First-principles data

crystal & space group & system & functional & surface energy [J/m2] \\
\hline
NbTaLi2O6(010) surface & Amm2 & 13.1 Å film & MACE-MPA-0 (machine-learned potential) & 0.29 \\
AlGaInN3(010) surface & Cm & 9.7 Å film & PET-OMat-S (machine-learned potential) & 1.63 \\
V3B4 & Immm & (100) surface, 4.4 Å film & DFT-PBEsol & 4.16 \\
AlSc4N5(110) surface & I4/mmm & 8.9 Å film & DFT-PBE & 1.03 \\